K4Tl2S5 [P-1]
functional: r²SCAN+rVV10
computed lowest direct bandgap including spin-orbit interaction: 1.76 eV